[HISS] Li₂MnO₆Te(100) surface in C2, 7.1-Å-thick slab (remark: doubtful: it includes the strain energy of another functional's geometry): surface energy = 1.31 J m-2
[r²SCAN] LaO₄Sr(010) surface in Cm, 10.1-Å-thick slab: mean distance to the closest neighbouring atom = 1.984 Å, slab thickness between the outermost nuclei = 8.269 Å, min. internuclear distance = 1.344 Å